Calculated properties

Compound  System  Functional  Remark  Result
amorphous HfO2 with an areal OH density of 6.7 groups/nm²  reaction O-H* + Zr(NMe2)4 → O-Zr(NMe2)3* + HNMe2 (first ligand exchange), periodic surface cell, 1.19 nm²  rev-vdW-DF2//r2SCAN+rVV10  not checked against measurements; one patch of a glass that a learned potential made  pre-reaction adsorption energy, negative when bound -1.86 eV; overall reaction energy, from separated reactants to separated products -1.64 eV; E(separated products, best site found) − E(separated reactants) -2.00 eV; reaction energy ΔE, separated reactants → adsorbed products (before desorption) -2.36 eV; desorption energy of the gaseous product 0.72 eV
bare bixbyite In2O3(111)  ligand transfer O* + TaF5 → O-TaF4* + F*, which hands F to a top In atom (originally bonded to 5 O), 1.78 nm² cell  HSE06-D3(BJ)//r2SCAN+rVV10  not checked against measurements  binding energy of the reactant on the surface before reaction (negative if bound) -2.85 eV
HfF4(-111)  ligand transfer F* + SiCl2(CH3)2 → Cl* + SiFCl(CH3)2, which hands Cl to a top Hf atom (originally bonded to 6 F), 1.78 nm² cell  HSE06-D3(BJ)//r2SCAN+rVV10  not checked against measurements  binding energy of the reactant on the surface before reaction (negative if bound) -0.59 eV; net reaction energy including product desorption, relative to the separated reactants -0.26 eV; reaction energy before product desorption, relative to the separated reactants -0.49 eV; product desorption energy 0.23 eV
Ge(110), with one H on each top Ge atom  etch step (*Ge)(*GeH)2GeBr + H2O(g) → (*Ge)(*GeH)GeBr(OH) + *GeH2 (H2O breaking the Ge-Ge chain bond), 1.36 nm² cell  RPBE//r2SCAN+rVV10  not checked against measurements  initial-state adsorption energy Ead (negative for binding) -0.04 eV; E_rxn (product minus isolated reactants) 1.87 eV